Pd$_{7}$Al$_{3}$ (space group C2/m) by DFT (PBEsol) → formation energy from the elements -0.8 eV/atom
SrCaMgPBi (space group Cmc2$_{1}$) by PBEsol+D3 (remark: doubtful: it includes the strain energy of another functional's geometry) → formation energy from the elements -1.0 eV/atom
Zr$_{3}$GeO$_{8}$ (space group I$\bar{4}$2m), germanium-site rhenium (Re$_{\mathrm{Ge}}$), 1 of 4 replaced by r2SCAN meta-GGA → total magnetization of the cell 1 Bohr magnetons
Ir$_{2}$Al$_{8}$Ge (space group C2/m), (010) surface, t$_{film}$ = 7.1 Å by r²SCAN+SOC → calculated energy band gap 0.0 eV
ordered K$_{0.5}$Na$_{0.5}$CuTe (space group P$\bar{3}$m1) by MACE-MPA-0 (machine-learned potential) → volume per atom 27 Å^3/atom
Ag$_{5}$Cu$_{2}$Al$_{7}$ (space group P$\bar{6}$m2), aluminum-site mercury (Hg$_{\mathrm{Al}}$) (site 4 of 4), with 14.3% mercury by DFT (PBEsol) → density of states N(E) averaged over approximately E$_{F}$ ± 0.4 eV 0.247 states/eV per atom
KTlS (space group P21/m), (100) surface, 16.7 Å film by DFT-LDA → CBM depth below vacuum 2.3 eV
Ba2SH2 (space group P-3m1) by TPSS (remark: doubtful: it includes the strain energy of another functional's geometry) → formation energy from the elements -1.2 eV/atom
Ca$_{2}$PbSnO$_{6}$, slab cut parallel to the (010) plane, thickness ≈ 12 Å, indices referred to the ordered cell, Se substituted for the outermost O by HSE12 → calculated minimum direct band gap 2.072 eV
LaRuIrP2 (space group I-4m2) by OFR2 → density of states N(E) averaged over approximately E$_{F}$ ± 0.4 eV 0.472 states/eV per atom
Sc6S5 (space group C2/m), (110) surface, 5.2 Å film by HISS → density of states N(E) averaged over approximately E$_{F}$ ± 0.2 eV 0.457 states/eV per atom
Hf$_{2}$ZrTaS$_{8}$ (space group P2/m), hafnium-site niobium (Nb$_{\mathrm{Hf}}$) (site 1 of 2), 1 of 4 replaced by OFR2 (remark: doubtful: it includes the strain energy of another functional's geometry) → substitution energy 2.0 eV
ordered HfSe$_{1.25}$S$_{0.75}$ (space group Pm) by optB88-vdW → harmonic mean of the directional hole effective masses 0.288 m0, excess enthalpy over a mechanical mixture of R$\bar{3}$m HfS$_{2}$ and R$\bar{3}$m HfSe$_{2}$ 3.179 meV per atom
In$_{3}$Al$_{2}$GaAs$_{3}$Sb$_{3}$ (space group P31m) by r2SCAN meta-GGA → formation energy from the elements -0.3 eV/atom
VNi$_{2}$Al (space group P4/mmm) by DFT-LDA → calculated energy band gap 0.0 eV [lab value: VNi2Al (Heusler, Fm-3m): band gap 0 eV (a metal, no gap)]
FrAgF5 (space group C2/m) by PET-MAD-S 1.6 (machine-learned potential) (remark: without LO-TO splitting) → highest optical phonon frequency at Γ 610 cm-1